{"compound": "Ta2WSiC4", "space_group": "P3m1", "method": "MS-PBEl", "DOS near EF (about ±0.2 eV) [states/eV per atom]": 0.468}
{"compound": "C12H10I2CdN2O4", "space_group": "P-1", "method": "HSE06+D3", "calculated lowest direct bandgap [eV]": 2.666}
{"compound": "MoCo3", "space_group": "P4/mmm", "method": "r²SCAN", "magnetization M [μB/atom]": 1.18}
{"compound": "RbNiO6I", "space_group": "P312", "system": "at 6 GPa", "method": "TASK", "strong-absorption onset (α = 10 μm⁻¹) [eV]": 2.135, "reflectance R at λ = 589 nm [%]": 24.86, "n(589 nm)": 2.930, "extinction coefficient at 589 nm": 0.393, "n(193 nm)": 1.096, "extinction coefficient at 193 nm": 0.845}